Simulation summary

Q: What does optB88-vdW//r²SCAN+rVV10 give for the reaction O-H* + Ru(C6H6)(chd) → O-Ru(C6H6)(chd·H)* (Ru(C6H6)(chd) = (benzene)(1,3-cyclohexadiene)ruthenium) at a full inhibitor layer of acetic acid (bound by AcOH + OH* → C2H3O2* + H2O; 0.7 per nm²) on model SiOCH: methylated a-SiO2, 2.8 Si-CH3 nm⁻², 1.4 OH nm⁻² (cell footprint 1.45 nm²) (remark: not checked against measurements; a spectator ligand has slipped on or left its metal; from a constrained structure, not a true saddle; one patch of a glass that a learned potential made; the slab may have a lower form)?
A: The transition-state energy (relative to the separated reactants) is 1.13 eV, the activation barrier (from the adsorbed state) is 1.92 eV and the shift of the transition-state energy by the inhibitor (inhibited less uninhibited surface, each at its best site) is 1.16 eV.

Q: What does HSE give for a F atom occupying an As lattice site in GaAs (defect charge +2, F relaxes away from the ideal site)?
A: The on-site force constant of F (softest direction) is 1.9 eV/Å², the on-site force constant of F (intermediate direction) is 3.1 eV/Å² and the on-site force constant of F (stiffest direction) is 4.3 eV/Å².

Q: What does ωB97M-V//ωB97X-D3(BJ) give for the gas-phase dissociation TiCp(NMe2)3⁺ → Ti(NMe2)3 + Cp⁺ (remark: not checked against measurements)?
A: The dissociation energy at 0 K is 5.04 eV.

Q: What does optB88-vdW//r²SCAN+rVV10 give for dichlorobis(cyclopentadienyl)hafnium adsorbed on a full inhibitor layer of acetylacetone (enol) (bound by Hacac → C5H7O2* + ½ H2; 2.7 per nm²), less one molecule per cell, on Cu(111) (clean surface) (cell footprint 1.48 nm²) (remark: not checked against measurements; the inhibitors move aside, over an unknown barrier)?
A: The molecular adsorption energy (negative if bound) is -1.18 eV.

Task: estimate the transition-state theory on rev-vdW-DF2//r²SCAN+rVV10 result for the etch step (*N)2(*NH)GeF + H2O(g) → (*N)2GeF(OH)···*NH2 (H2O adding across the Ge-N back bond (to *NH); Ge in place of the reacting Si atom) on β-Si3N4(0001) with 6.0 NH2 and 6.0 NH per nm² (1.50 nm² cell) (remark: r2SCAN+rVV10 missed its lab check on barriers).
Answer: log10 of the rate of crossing the barrier in s⁻¹ (from the gas at 1 Torr, per free site, 25 °C) -12.3, log10 of the rate of crossing the barrier in s⁻¹ (from the gas at 1 Torr, per free site, 250 °C) -6.4, log10 of the rate of crossing the barrier in s⁻¹ (from the gas at 1 Torr, per free site, 600 °C) -3.1, log10 of the rate constant of crossing the barrier in s⁻¹ (from the adsorbed state, 25 °C) -9.3, log10 of the rate constant of crossing the barrier in s⁻¹ (from the adsorbed state, 250 °C) -0.6 and log10 of the rate constant of crossing the barrier in s⁻¹ (from the adsorbed state, 600 °C) 4.0

Task: estimate the detailed balance with unit sticking on optB88-vdW//rev-vdW-DF2 result for MoF4 adsorbed on Si-terminated Mo5Si3(110) (remark: the same calculation in rev-vdW-DF2 missed its lab check on binding energies).
Answer: log10 of the desorption rate constant in s⁻¹ (200 °C) -8.1, log10 of the desorption rate constant in s⁻¹ (300 °C) -3.4 and log10 of the desorption rate constant in s⁻¹ (400 °C) -0.1

Q: What does r²SCAN+rVV10 give for monoclinic (P21/c) Hf0.5Zr0.5O2 with S on 3.12% of the anion sites (stress-free, one quasi-random Hf16Zr16O62S2 cell) (remark: not checked against measurements)?
A: The energy relative to the polar Pca21 phase is -47.3 meV per formula unit.

Q: What does r²SCAN+rVV10 give for Ge(100) slab with HCl uptake of 6.3 molecules per square nanometre, built from the bare p(2×2) surface with buckled dimers (simulation cell with a 1.28 nm² cross-section parallel to the surface) (remark: a rebuilt layer, which a real surface needn't reach)?
A: The mean Bader charge (added H bonded to 1 Ge) is -0.27 e and the mean H-Ge bond length (added H bonded to 1 Ge) is 1.524 Å.

Q: What does r²SCAN + defect scattering theory give for substitutional Nb in Rh [Fm-3m]?
A: The residual resistivity in the dilute limit is 2.39 μΩ cm per at.%.

Q: What does r²SCAN+rVV10 give for the reaction HfI4 → HfI3* + I* at a full inhibitor layer of ethanol (bound by EtOH → C2H5O* + ½ H2; 5.7 per nm²), less one molecule per cell, on bare Ru(0001) (1.57 nm² cell) (remark: not checked against measurements; the inhibitors move aside, over an unknown barrier; the top may be a constrained point on the way into the layer)?
A: The transition-state energy (relative to the separated reactants) is -0.52 eV and the shift of the transition-state energy by the inhibitor (inhibited less uninhibited surface, each at its best site) is 5.06 eV.

Q: What does transition-state theory on ωB97M-V//PBE0-D3(BJ) give for the gas-phase reaction Sn(OEt)4 + NH3 → Sn(NH2)(OEt)3 + EtOH (remark: not checked against measurements; the saddle lies below the separated products; the barrier from the reactants' complex may be much higher)?
A: The log10 of the rate per molecule in s⁻¹ under 100 Pa of the co-reactant (200 °C) is 0.8, the log10 of the rate per molecule in s⁻¹ under 100 Pa of the co-reactant (300 °C) is 1.1 and the log10 of the rate per molecule in s⁻¹ under 100 Pa of the co-reactant (400 °C) is 1.3.

Q: What does RPBE//rev-vdW-DF2 give for the dissociation step *CHC(O)O → *CO2 + *CH on the (111) facet of Ir (remark: not checked against measurements)?
A: The reaction energy (each species adsorbed separately) is -1.05 eV.

Task: estimate the B2GP-PLYP-D3(BJ)//ωB97X-D3(BJ) result for the gas-phase dissociative electron attachment e⁻ + Zn(NCO) → Zn + NCO⁻ (remark: not checked against measurements).
Answer: thermochemical threshold energy at 0 K -1.52 eV

Q: What does binary-encounter-Bethe (BEB) theory on Hartree-Fock orbitals with an ωB97M-V threshold give for gaseous SnMe(NMe2) (name: (dimethylamido)(methyl)tin) (remark: not checked against measurements)?
A: The peak total electron-impact ionization cross section is 15.2 Å² and the electron energy at the peak of the ionization cross section is 67 eV.

Q: What does r²SCAN+rVV10 give for wurtzite ZnO ((0001) film at +1% biaxial strain) (remark: not checked against measurements)?
A: The electromechanical coupling kt² is 11.0 %.

Q: What does HSE06 on r²SCAN geometries give for an O atom (bonded to 1 Ga and 2 Zn; 2.52 Å from the defect) at interstitial H (charge -1; as H on metal; nearest metals Zn at 1.6 Å, Ga at 1.8 Å, Zn at 2.8 Å, Zn at 2.9 Å and Ga at 2.9 Å) in amorphous In-Ga-Zn oxide (In:Ga:Zn = 1:3:2) (remark: such values missed their lab check; a learned potential made the glass; usually not the lowest form at this charge)?
A: The quadrupole coupling C_Q of ¹⁷O is 4.50 MHz.

Task: estimate the r²SCAN+rVV10 result for the reaction MoOCl3* + H2 → MoHOCl2* + HCl on a-Al2O3 (7.2 OH/nm²) bearing O-MoOCl3* from O-H* + MoOCl4 → O-MoOCl3* + HCl (cell footprint 1.11 nm²) (remark: one patch of a glass that a learned potential made; the slab has a lower form).
Answer: Bader charge of the reacting Mo atom at the transition state 2.49 e and Bader charge of the reacting Cl atom at the transition state -0.77 e

Q: What does ωB97X-D3(BJ) give for gaseous TiCp(NMe2)3 (name: (cyclopentadienyl)tris(dimethylamido)titanium)?
A: The Hirshfeld charge on the Ti atom is 0.44 e, the Hirshfeld charge on the cyclopentadienyl ligand is -0.03 e, the least positive Hirshfeld charge on one dimethylamido ligand is -0.15 e and the most positive Hirshfeld charge on one dimethylamido ligand is -0.12 e.

Q: What does transition-state theory on rev-vdW-DF2//r²SCAN+rVV10 give for the reaction SiMe3(NMe2) → SiMe3* + NMe2* (opening one of the surface's Si-Si bonds; SiMe3(NMe2) = (dimethylamino)trimethylsilane) on dimerized Si(100)-(2×1) surface saturated with one H atom per dimer atom (1.18 nm² periodic slab, gas held at 10 Pa) (remark: this method missed its lab check on sticking probabilities; the product can fall back, so it assumes a further step that takes 1 s; with estimated vibrations)?
A: The log10 of the net rate per site in s⁻¹, ignoring competing reactions (150 °C) is -22.1, the log10 of the net rate per site in s⁻¹, ignoring competing reactions (250 °C) is -18.2, the log10 of the net rate per site in s⁻¹, ignoring competing reactions (350 °C) is -16.3 and the log10 of the net rate per site in s⁻¹, ignoring competing reactions (450 °C) is -16.0.

Task: estimate the HISS result for V_O near the a-Al2O3/a-InGaZnO4 interface (a-InGaZnO4 side, 0.7 Å from interface 2, local coordination 1 Al + 1 Ga + 1 In) (remark: one site in one model; shallow levels aren't counted; a lower structure may be missing).
Answer: stable charge across the gap of amorphous InGaZnO4 2 e

Task: estimate the r²SCAN result for a Ga atom (bonded to 4 O; 2.55 Å from the defect) at interstitial H (charge -1; as H on metal; nearest metals In at 1.8 Å, Ga at 1.9 Å, Ga at 2.5 Å, Ga at 2.8 Å and In at 3.8 Å) in melt-quenched amorphous InGaZnO4 (quench rate 3 K/ps) (remark: such values missed their lab check; a learned potential made the glass; usually not the lowest form at this charge; includes a lasting rearrangement of the glass).
Answer: quadrupole coupling C_Q of ⁷¹Ga 27.2 MHz and field-gradient asymmetry η 0.29

Q: What does r²SCAN+rVV10//rev-vdW-DF2 give for bond scission in SiH3CH3* yielding SiH2CH3* + H* on Si-terminated TiSi(210) (axes chosen so that b < c < a) (remark: not checked against measurements)?
A: The reaction energy (each species adsorbed separately) is -0.18 eV.

Task: estimate the B2GP-PLYP-D3(BJ)//ωB97X-D3(BJ) result for the gas-phase ion-pair formation e⁻ + TaH2F3 → TaHF3⁺ + H⁻ + e⁻ (remark: not checked against measurements).
Answer: thermochemical threshold energy at 0 K 9.88 eV

Task: estimate the PBE0-D3(BJ)//ωB97X-D3(BJ) result for gaseous SiH3(NsBu2) (name: (di-sec-butylamino)silane (DSBAS)) (remark: not checked against measurements).
Answer: vertical ionization energy 7.76 eV and adiabatic ionization energy 7.40 eV